First-principles data

the product complex of the gas-phase ligand exchange Si(OCH3)4 + Al(CH3)3 → Si(CH3)(OCH3)3 + Al(CH3O)(CH3)2 (singlet) was studied in PW6B95-D3(BJ)//ωB97X-D3(BJ) (remark: not checked against measurements), where its enthalpy at 298 K with respect to the infinitely separated reactants equals -123.1 kJ/mol.
the product complex of the gas-phase reaction Hf(CH3O)(MeCp)2(CH3) + Si(OH)(NH2)3 → Hf(OSi(NH2)3)(MeCp)2(CH3) + CH3OH (singlet; second reactant: a molecular model of a silanol on nitride; surface modeled: silicon nitride) was studied in r2SCAN-D4//ωB97X-D3(BJ) (remark: not checked against measurements), where its enthalpy at 298 K with respect to the infinitely separated reactants equals -55.3 kJ/mol.
the reactant adduct in the vapor-phase ligand-exchange step ScCl$_3$ + SiH$_2$Cl$_2$ → ScHCl$_2$ + SiHCl$_3$ (multiplicity = 1) was studied in r2SCAN-D4//ωB97X-D3(BJ) (remark: not checked against measurements), where its enthalpy at 298 K with respect to the infinitely separated reactants equals -65.1 kJ/mol.
the product complex of the gas-phase oxygen transfer MoO2Br2 + CO → MoOBr2 + CO2 (multiplicity = 1) was studied in ωB97M-V//ωB97X-D3(BJ) (remark: not checked against measurements; spin-contaminated), where its enthalpy at 298 K with respect to the infinitely separated reactants equals 37.3 kJ/mol.
the reactant complex of the gas-phase oxidative addition RhCl(CO)2 + HI → RhHClI(CO)2 (singlet) was studied in PW6B95-D3(BJ)//ωB97X-D3(BJ) (remark: not checked against measurements), where its enthalpy at 298 K with respect to the infinitely separated reactants equals -74.6 kJ/mol.
the reactant complex of the gas-phase reaction Al(CH3CH(CH3)O)(CH3)2 + SiH(NH2)3 → AlH(CH3)2 + Si(NH2)3(OCH(CH3)2) (singlet; second reactant: a molecular model of a hydride on nitride; surface modeled: silicon nitride) was studied in PW6B95-D3(BJ)//ωB97X-D3(BJ) (remark: not checked against measurements), where its enthalpy at 298 K with respect to the infinitely separated reactants equals -108.4 kJ/mol.
the product complex of the vapor-phase ligand redistribution GaF$_3$ + Si$_2$H$_6$ → GaHF$_2$ + SiH$_3$SiH$_2$F (multiplicity = 1) was studied in ωB97M-V//ωB97X-D3(BJ) (remark: not checked against measurements), where its enthalpy at 298 K with respect to the infinitely separated reactants equals -124.8 kJ/mol.
the reactant complex of the gas-phase oxidative addition Ru(acac)2(CO) + NH3 → RuH(acac)2(NH2)(CO) (singlet; acac: acetylacetonate) was studied in r2SCAN-D4//ωB97X-D3(BJ) (remark: not checked against measurements), where its enthalpy at 298 K with respect to the infinitely separated reactants equals -125.9 kJ/mol.
the reactant complex of the gas-phase abstraction Al(CH3)3 + Cl → Al(CH2)(CH3)2 + HCl (doublet) was studied in ωB97M-V//ωB97X-D3(BJ) (remark: not checked against measurements), where its enthalpy at 298 K with respect to the infinitely separated reactants equals -194.1 kJ/mol.
Within PBE0-D3(BJ)//ωB97X-D3(BJ), the reactant complex of the gas-phase ligand exchange Ir(acac)(cod) + AlH3 → IrH(cod) + AlH2(acac) (singlet; acac: acetylacetonate, cod: 1,5-cyclooctadiene) (remark: not checked against measurements) is found to have an enthalpy at 298 K with respect to the infinitely separated reactants of -76.5 kJ/mol.
Within r2SCAN-D4//ωB97X-D3(BJ), the reactant complex of the gas-phase reaction Ru(cyclo[CHCHCHCHN])(EtCp) + Si(OH)4 → Ru(cyclo[CHCHCHCHN])(OSi(OH)3) + EtCpH (singlet; second reactant: a molecular model of a silanol, in a model with no Si-H; surface modeled: silica; EtCpH: 1-ethylcyclopentadiene) (remark: not checked against measurements) is found to have an enthalpy at 298 K with respect to the infinitely separated reactants of -52.8 kJ/mol.
Within r2SCAN-D4//ωB97X-D3(BJ), an intermediate of the gas-phase ligand exchange Ti(N(CH3)2)4 + BH3 → TiH(N(CH3)2)3 + BH2N(CH3)2 (singlet state, old and new bonds both present) (remark: not checked against measurements) is found to have an enthalpy at 298 K with respect to the infinitely separated reactants of -186.6 kJ/mol.
Within PW6B95-D3(BJ)//ωB97X-D3(BJ), the product complex of the gas-phase oxygen transfer RhCp + N2O → RhOCp + N2 (triplet) (remark: not checked against measurements) is found to have an enthalpy at 298 K with respect to the infinitely separated reactants of -224.0 kJ/mol.
Within PBE0-D3(BJ)//ωB97X-D3(BJ), the reactant complex of the gas-phase oxidative addition RhCl(CO) + Si2H6 → Rh(SiH3)2Cl(CO) (triplet) (remark: not checked against measurements) is found to have an enthalpy at 298 K with respect to the infinitely separated reactants of -69.1 kJ/mol.
the reactant complex of the gas-phase abstraction Ru(C2H5)Cp(CO)2 + H → Ru(C2H4)Cp(CO)2 + H2 (spin multiplicity 2) was studied in ωB97M-V//ωB97X-D3(BJ) (remark: not checked against measurements), where its enthalpy at 298 K with respect to the infinitely separated reactants equals 0.6 kJ/mol.
Within r2SCAN-D4//ωB97X-D3(BJ), the reactant complex of the gas-phase ligand exchange Al(CH3CH(CH3)O)(CH3)2 + BH3 → AlH(CH3)2 + BH2OCH(CH3)2 (multiplicity = 1) (remark: not checked against measurements) is found to have an enthalpy at 298 K with respect to the infinitely separated reactants of -139.6 kJ/mol.
Within PW6B95-D3(BJ)//ωB97X-D3(BJ), an intermediate of the gas-phase silylation IrCl(CO)3 + Si2H6 → Ir(SiH3)(CO)3 + SiH3Cl (singlet, whose only reacting bonds are the old Ir-Cl and the new Ir-Si, off the path) (remark: not checked against measurements) is found to have an enthalpy at 298 K with respect to the infinitely separated reactants of -85.6 kJ/mol.
Within ωB97M-V//ωB97X-D3(BJ), the reactant complex of the gas-phase abstraction Ir(MeCp)(chd) + NH2 → Ir(cyclo[CH2CHCHCHCHCH])(MeCp) + NH3 (doublet; chd: 1,3-cyclohexadiene) (remark: not checked against measurements) is found to have an enthalpy at 298 K with respect to the infinitely separated reactants of -86.3 kJ/mol.
Within r2SCAN-D4//ωB97X-D3(BJ), the product complex of the vapor-phase ligand redistribution CrO$_2$Cl$_2$ + Zn(C$_2$H$_5$)$_2$ → CrO$_2$(C$_2$H$_5$)Cl + Zn(C$_2$H$_5$)Cl (multiplicity = 1) (remark: not checked against measurements) is found to have an enthalpy at 298 K with respect to the infinitely separated reactants of -129.2 kJ/mol.
Within PBE0-D3(BJ)//ωB97X-D3(BJ), the reactant adduct in the vapor-phase ligand-exchange step SiH(CH$_3$)$_3$ + AlH$_3$ → SiH$_2$(CH$_3$)$_2$ + AlH$_2$(CH$_3$) (multiplicity = 1) (remark: not checked against measurements) is found to have an enthalpy at 298 K with respect to the infinitely separated reactants of -46.5 kJ/mol.
an intermediate of the gas-phase ligand exchange WOCl4 + Al(N(CH3)2)3 → WO(N(CH3)2)Cl3 + Al(N(CH3)2)2Cl (singlet state, old and new bonds both present) was studied in PBE0-D3(BJ)//ωB97X-D3(BJ) (ωB97X-V for some structures) (remark: not checked against measurements), where its enthalpy at 298 K with respect to the infinitely separated reactants equals -143.5 kJ/mol.
the reactant-side complex (HfI$_4$ + SiH$_3$OH → Hf(OSiH$_3$)I$_3$ + HI, gas phase) (singlet; second reactant: a molecular model of a lone silanol, in its smallest model; surface modeled: silica) was studied in PW6B95-D3(BJ)//ωB97X-D3(BJ) (remark: not checked against measurements), where its enthalpy at 298 K with respect to the infinitely separated reactants equals -62.1 kJ/mol.
Within PBE0-D3(BJ)//ωB97X-D3(BJ), the reactant complex of the gas-phase ligand exchange Rh(Me-amd)(CO)2 + BH3 → RhH(CO)2 + BH2N(C(CH3)(NCH3))(CH3) (singlet; Me-amd: N,N'-dimethylacetamidinate) (remark: not checked against measurements) is found to have an enthalpy at 298 K with respect to the infinitely separated reactants of -122.1 kJ/mol.
the reactant-side complex (HfCl$_4$ + Si(OSiH$_3$)$_3$ → HfCl$_3$ + SiCl(OSiH$_3$)$_3$, gas phase) (doublet; second reactant: a molecular model of an E′ centre, which is a threefold Si with an unpaired electron; surface modeled: silica) was studied in PBE0-D3(BJ)//ωB97X-D3(BJ) (remark: not checked against measurements; strong spin-orbit coupling is left out), where its enthalpy at 298 K with respect to the infinitely separated reactants equals -53.8 kJ/mol.
an intermediate in the gas-phase ligand metathesis Ir(CH$_2$CHCH$_2$)(CO)$_3$ + Si$_2$H$_6$ → IrH(CO)$_3$ + CH$_2$CHCH$_2$SiH$_2$SiH$_3$ (singlet, with only the breaking Ir–C and forming Ir–H bonds present among the reacting bonds) was studied in r2SCAN-D4//ωB97X-D3(BJ) (remark: not checked against measurements), where its enthalpy at 298 K with respect to the infinitely separated reactants equals -36.1 kJ/mol.
Within r2SCAN-D4//ωB97X-D3(BJ), the reactant adduct in the vapor-phase ligand-exchange step AlF$_3$ + Si$_2$H$_6$ → AlHF$_2$ + SiH$_3$SiH$_2$F (multiplicity = 1) (remark: not checked against measurements) is found to have an enthalpy at 298 K with respect to the infinitely separated reactants of -43.4 kJ/mol.
the product complex of the vapor-phase ligand redistribution MoO$_2$Br$_2$ + AlI$_3$ → MoO$_2$BrI + AlBrI$_2$ (multiplicity = 1) was studied in ωB97M-V//ωB97X-D3(BJ) (remark: not checked against measurements), where its enthalpy at 298 K with respect to the infinitely separated reactants equals -88.7 kJ/mol.
Within ωB97M-V//ωB97X-D3(BJ), the product complex of the gas-phase reaction Al(CH3CH(CH3)O)(CH3)2 + B(OH)(OSiH3)2 → Al(OB(OSiH3)2)(CH3)2 + CH3CH(CH3)OH (singlet; second reactant: a molecular model of boron's hydroxyl; surface modeled: silica) (remark: not checked against measurements) is found to have an enthalpy at 298 K with respect to the infinitely separated reactants of -137.0 kJ/mol.
the reactant complex of the gas-phase abstraction CuCl + H → Cu + HCl (spin multiplicity 2) was studied in r2SCAN-D4//ωB97X-D3(BJ) (remark: not checked against measurements), where its enthalpy at 298 K with respect to the infinitely separated reactants equals -149.7 kJ/mol.
the reactant complex of the gas-phase ligand exchange Al(CH3CH(CH3)O)(CH3)2 + SiH3N(CH3)2 → Al(CH3CH(CH3)O)(N(CH3)2)(CH3) + SiH3CH3 (multiplicity = 1) was studied in PBE0-D3(BJ)//ωB97X-D3(BJ) (remark: not checked against measurements), where its enthalpy at 298 K with respect to the infinitely separated reactants equals -108.2 kJ/mol.
the reactant complex of the gas-phase abstraction Ru(C2H5)Cp(CO)2 + OH → Ru(C2H4)Cp(CO)2 + H2O (doublet) was studied in ωB97M-V//ωB97X-D3(BJ) (remark: not checked against measurements), where its enthalpy at 298 K with respect to the infinitely separated reactants equals -11.3 kJ/mol.
an intermediate of the gas-phase ligand exchange TaF5 + Al(C2H5)3 → Ta(C2H5)F4 + Al(C2H5)2F (singlet, with both the old and the new bonds) was studied in PBE0-D3(BJ)//ωB97X-D3(BJ) (remark: not checked against measurements), where its enthalpy at 298 K with respect to the infinitely separated reactants equals -106.2 kJ/mol.